MoW$_2$Ta (space group Imm2), (010) facet, d$_{slab}$ = 11.2 Å
functional: HSE06
work function Φ: 4.81 eV

barium hexafluoronickelate(IV), thin film exposing the (11$\bar{2}$0) face, thickness of about 11 Å, with substitution of the outermost F by Cl
functional: PBEsol
work function Φ: 5.91 eV